{"compound": "pristine molybdenum (110) substrate", "system": "surface Mo atom (bonded to 10 Mo, and to C and Al of the adsorbate; 0.1 Å above the adsorbate-free surface's top heavy atom; one of 3 alike) beside intact adsorbed AlMe3, areal coverage of 0.89 per square nanometer", "method": "r²SCAN ΔSCF on r²SCAN+rVV10 geometries", "remark": "its lab check passed, but had no case like this; at best metastable, as a reacted form is lower", "Mo 3d5/2 core-level binding energy (CLBE, Fermi-level reference, aligned to one measured peak) [eV]": 227.75, "Mo 3d5/2 CLS relative to the substrate component [eV]": -0.14, "initial-state contribution to the substrate-referenced molybdenum 3d5/2 binding-energy shift [eV]": -0.01, "Mo 3d5/2 core-level shift from the substrate line (final-state part only) [eV]": -0.13}